Computed values

| crystal | space group | system | functional | result |
|---|---|---|---|---|
| LaAgOTe | P4/nmm | La on Ag's site | r²SCAN with HSE06 band edges | no. of unpaired e⁻ (charge +2) 0.00; no. of unpaired e⁻ (charge +1) 1; no. of unpaired e⁻ (charge 0) 2; no. of unpaired e⁻ (charge -1) 1; no. of unpaired e⁻ (charge -2) 0.00; no. of unpaired e⁻ (charge -3) 1 |
| alpha-Y₂TiO₅ | - | H interstitial, in the growth that favours it most | r²SCAN with HSE06 band edges | midgap formation energy 0.59 eV |